We ran HISS on an O vacancy with added S near the interface of HfO2/SiO2 on Si(001) (d = 0.1 Å from interface 1 (upper Si(001)/a-SiO2 interface) into amorphous SiO2) (remark: one site in one model; one charge is only metastable; the defect moves or rebonds away from this site; includes a wider rearrangement of the stack; the same calculation in HSE06 missed its lab check) and found that its transition level above valence band of Si (+2/0) is -1.04 eV and its transition level above valence band of Si (+1/0) is -2.50 eV.